Computed values

* Sr2MnSnCl8 (space group P2/m): r2SCAN+U+rVV10 energy above the hull (EAH) 78 meV per atom, ρ_calc 3.04 g/cc, formation energy E_f calculated with spin–orbit coupling (SOC) -2.044 eV atom⁻¹
* MnCo2Ru (space group No. 123): r2SCAN average interband ε₂ between 800 and 2500 nm 43
* Ni2IrSb (space group No. 123): r2SCAN spectral reflectance R(λ) at 450 nm 57 %, spectral reflectance R(λ) at 550 nm 63 %, spectral reflectance R(λ) at 633 nm 62 %, spectral reflectance R(λ) at 650 nm 62 %
* LiH4IO6·H2O (space group No. 2): r2SCAN+rVV10 m_e* 0.83 m_e